Calculated properties

alpha-quartz O<sub>2</sub>Si, N<sub>O</sub>–N<sub>O</sub> pair, charge +1, spin 1/2, about C1 symmetry, nucleus: N with 1 N at 1.38 Å and 2 Si at 1.81 to 1.87 Å, part of the defect and with the most spin by r²SCAN on HSE06 geometries (remark: in a test radical the isotropic part was over 25% off the all-electron value) -> ¹⁴N Fermi contact hyperfine constant 31.9 MHz, ¹⁴N dipolar HFCC A<sub>dip</sub> (A∥ = A<sub>iso</sub> + 2A_dip) 24.9 MHz
α-Al<sub>2</sub>O<sub>3</sub> in R-3c, no. 167, N<sub>O</sub>–N<sub>O</sub> pair, charge +2, spin 1, about C1 symmetry, nucleus: N with 1 N at 1.28 Å and 3 Al at 2.01 to 2.12 Å, part of the defect, 1.28 Å from the atom with the most spin by r²SCAN on HSE06 geometries (remark: in a test radical the isotropic part was over 25% off the all-electron value) -> ¹⁴N Fermi contact hyperfine constant 18.1 MHz, ¹⁴N dipolar HFCC A<sub>dip</sub> (A∥ = A<sub>iso</sub> + 2A_dip) -11.0 MHz
2H-AlN, point defect N<sub>Al</sub>, charge +3, spin 1/2, about Cs symmetry, nucleus: N with 4 Al at 1.86 to 1.91 Å, 2.9 Å from the atom with the most spin, mean of 2 alike by r²SCAN on HSE06 geometries (remark: in a test radical the isotropic part was over 25% off the all-electron value) -> ¹⁴N Fermi contact hyperfine constant 4.45 MHz, ¹⁴N dipolar HFCC A<sub>dip</sub> (A∥ = A<sub>iso</sub> + 2A_dip) 2.60 MHz
α-GaN, v<sub>Ga</sub>–O<sub>N</sub> pair, charge 0, spin 1, about Cs symmetry, nucleus: N with 3 Ga at 1.87 to 1.88 Å, 3.44 Å from the atom with the most spin by PBEsol on HSE06 geometries (remark: the ground state is unsure) -> ¹⁴N Fermi contact hyperfine constant 11.7 MHz, ¹⁴N dipolar HFCC A<sub>dip</sub> (A∥ = A<sub>iso</sub> + 2A_dip) 6.39 MHz, ¹⁴N quadrupole coupling constant e²qQ/h 0.36 MHz, net spin within the atom's Voronoi cell 0.287 electrons
beta-N<sub>4</sub>Si<sub>3</sub>, C<sub>N</sub>–B<sub>Si</sub> pair, charge -1, spin 1/2, on the N site with 3 Si at a mean 1.73 Å, about Cs symmetry, nucleus: N with 3 Si at 1.72 to 1.74 Å, 2.92 Å from the atom with the most spin, mean of 2 alike by HSE06 -> ¹⁴N Fermi contact hyperfine constant 2.75 MHz, ¹⁴N dipolar HFCC A<sub>dip</sub> (A∥ = A<sub>iso</sub> + 2A_dip) 0.77 MHz, ¹⁴N quadrupole coupling constant e²qQ/h -2.34 MHz, quadrupole asymmetry parameter 0.12, net spin within the atom's Voronoi cell 0.012 electrons, PAW-sphere s spin population of the atom 0.001 electrons
monoclinic HfO2 in P21/c, F on O's site next to N on O's site, charge +1, spin 1/2, on the O site with 3 Hf at a mean 2.08 Å and the O site with 3 Hf at a mean 2.08 Å, about C1 symmetry, nucleus: N with 3 Hf at 2.10 to 2.18 Å, part of the defect and with the most spin by PBEsol on HSE06 geometries (remark: this charge is never the stable one) -> ¹⁴N Fermi contact hyperfine constant 13.1 MHz, ¹⁴N dipolar HFCC A<sub>dip</sub> (A∥ = A<sub>iso</sub> + 2A_dip) 32.2 MHz, ¹⁴N quadrupole coupling constant e²qQ/h 6.19 MHz, net spin within the atom's Voronoi cell 0.756 electrons
4H-CSi, N<sub>i</sub>–C<sub>i</sub> pair, 4H polytype, charge 0, spin 1/2, about C1 symmetry, nucleus: N with 1 C at 1.43 Å and 2 Si at 1.65 to 1.72 Å, part of the defect, 2.22 Å from the atom with the most spin by HSE06 (remark: this charge is never the stable one) -> ¹⁴N Fermi contact hyperfine constant -0.01 MHz, ¹⁴N dipolar HFCC A<sub>dip</sub> (A∥ = A<sub>iso</sub> + 2A_dip) -0.29 MHz, net spin within the atom's Voronoi cell 0.011 electrons, atomic p spin population ρ<sub>p</sub> (PAW sphere) 0.003 electrons
N<sub>2</sub>OSi<sub>2</sub> in Cmc2<sub>1</sub>, no. 36, point defect O<sub>N</sub>, charge 0, spin 1/2, about C1 symmetry, nucleus: N with 3 Si at 1.71 to 1.75 Å, 1.75 Å from the atom with the most spin, mean of 2 alike by PBEsol on HSE06 geometries (remark: this charge is never the stable one) -> ¹⁴N Fermi contact hyperfine constant 23.8 MHz, ¹⁴N dipolar HFCC A<sub>dip</sub> (A∥ = A<sub>iso</sub> + 2A_dip) 2.86 MHz, ¹⁴N quadrupole coupling constant e²qQ/h -2.00 MHz, net spin within the atom's Voronoi cell 0.061 electrons